Simulation summary

Task: estimate the MACE-MPA-0 (machine-learned potential) result for Ag2Ga2SeS3 in P1 (P1 order with 58% unlike pairs).
Answer: energy of formation -0.44 eV per atom

Task: estimate the PBE+U result for CoTiVO₄ in Imma, orthorhombic.
Answer: volume 11.2 Å³ per atom

Q: What does DFT (PBEsol) give for Sr₂RuSnO₆ in I4/m, tetragonal (uniaxially strained by -1.6% along [001])?
A: The volume is 12.6 Å³ per atom.

Task: estimate the PET-OMat-S (machine-learned potential) result for HfTi6N7 in I4/mmm (-1% biaxial strain in the (001) plane).
Answer: volume 9.8 Å³ per atom

Task: estimate the HSE06@PBE result for W₃MoSe₆Te₂ in P3m1, trigonal.
Answer: theoretical smallest direct gap 1.757 eV

Task: estimate the MACE-MPA-0 (machine-learned potential) result for HfTaO₄ in P2₁/c, monoclinic.
Answer: shear modulus (Hill average) 62.74 GPa, Young's modulus (Hill average) 171.6 GPa, Poisson's ratio (Hill average) 0.368, longitudinal speed of sound in a polycrystal 5.620 km/s, transverse speed of sound in a polycrystal 2.570 km/s and elastic Debye temperature 373.2 K

Task: estimate the PET-OMat-S (machine-learned potential) result for Si₅C₄Ge in Imm2, orthorhombic (ε_biax = -0.75% in the (001) plane).
Answer: volume 12.0 Å³ per atom

Task: estimate the DFT (PBEsol) result for a 2D slab of SnBr₂.
Answer: theoretical band gap 2.08 eV